DFT results

r2SCAN run on Ti2RhAl (space group F-43m) finished: imaginary part of the interband dielectric function at 3 eV = 18, imaginary part of the interband dielectric function at 5 eV = 8.5
r2SCAN run on Sc2HfZrAs4 (space group P2/m) finished: imaginary part of the interband dielectric function at 0.5 eV = 9.6, imaginary part of the interband dielectric function at 0.75 eV = 9.4, imaginary part of the interband dielectric function at 1 eV = 7.4, imaginary part of the interband dielectric function at 1.25 eV = 7.1, imaginary part of the interband dielectric function at 1.5 eV = 7.3, imaginary part of the interband dielectric function at 2 eV = 8.9
r2SCAN run on CaPdAg3 (space group P21/m) finished: imaginary part of the interband dielectric function at 0.5 eV = 56, imaginary part of the interband dielectric function at 0.75 eV = 38, imaginary part of the interband dielectric function at 1 eV = 28, imaginary part of the interband dielectric function at 1.25 eV = 17, imaginary part of the interband dielectric function at 1.5 eV = 11, imaginary part of the interband dielectric function at 2 eV = 6.9
r2SCAN run on BaRu2Al9 (space group P6/mmm) finished: imaginary part of the interband dielectric function at 3 eV = 16, imaginary part of the interband dielectric function at 5 eV = 7.9
r2SCAN run on SrCaPd2Ga4 (space group Amm2) finished: imaginary part of the interband dielectric function at 3 eV = 9.5, imaginary part of the interband dielectric function at 5 eV = 4.1
r2SCAN run on RhIr2Al3 (space group P4/mmm) finished: imaginary part of the interband dielectric function at 3 eV = 11, imaginary part of the interband dielectric function at 5 eV = 7.1
r2SCAN run on C15 NbCr2 (space group Fd-3m) finished: imaginary part of the interband dielectric function at 3 eV = 22, imaginary part of the interband dielectric function at 5 eV = 13
r2SCAN run on ScRu2Al2 (space group P4/mbm) finished: imaginary part of the interband dielectric function at 3 eV = 8.8, imaginary part of the interband dielectric function at 5 eV = 9.7